crystal & system & functional & remark & segregation energy from a substitutional site in bulk RuAl (negative if bound) [eV] \\
\hline
Σ5 (310)[001] symmetric tilt coincidence-site-lattice boundary in CsCl-type RuAl with Ta occupying the Al site & substituting for Al 2.5 Å from the boundary plane, one solute atom per 0.84 nm² & r2SCAN meta-GGA & not checked against measurements & 0.88 \\